## aqueous Ge-O scission with HF2⁻ as the etching species (Ge(OH)-OGeOH cluster for GeO), associative attack at 1 molar etchant, with 3 more water molecules included explicitly
ωB97M-V/SMD//B3LYP-D4 results
remark: this method missed its lab check; the change with temperature is unreliable
Gibbs free energy barrier at 80 °C (largest rise from the reactants or any preceding minimum, including off-path minima): 55.8 kJ mol⁻¹
log10 of the pseudo-first-order Eyring rate constant per bond in s⁻¹ at 80 °C and 1 mol/L etchant: 4.6

## the aqueous oxidation of the Si-Ge bond of Si(GeH3)(OH)2-GeH3 (a cluster model of SiGe) by HO2⁻, 6 further explicit waters, etchant at 1 mol/L, multistep oxidation
ωB97M-V/SMD//B3LYP-D4 results
remark: this method missed its lab check; the change with temperature is unreliable; ωB97M-V's barriers for Ge and SiGe are far above those from measured etch rates
largest free energy barrier at 80 °C measured from the reactants or any preceding minimum: 38.8 kJ mol⁻¹
log10 of the pseudo-first-order Eyring rate constant per bond in s⁻¹ at 80 °C and 1 mol/L etchant: 7.1